Computed values

VRuGe in P-6m2 by PET-MAD-S 1.6 (machine-learned potential) (remark: without LO-TO splitting) -> maximum zone-center phonon frequency (no LO-TO splitting) 280 cm-1
Rb<sub>2</sub>CaCdF<sub>6</sub> in Fm-3m by rev-vdW-DF2 -> calculated band-gap energy 4.97 eV